First-principles data

- zinc(II) oxide, As substituting for Zn (As(Zn)), charge +2, spin 1/2, about C3v symmetry, nucleus: Zn with 4 O at 1.96 to 2.03 Å, 5.13 Å from the atom with the most spin: PBEsol on HSE06 geometries (remark: this charge is never the stable one; the isotropic part lacks core polarization) a_iso(⁶⁷Zn) 4.02 MHz, axial component (A∥ − A_iso)/2 of the ⁶⁷Zn hyperfine tensor 0.29 MHz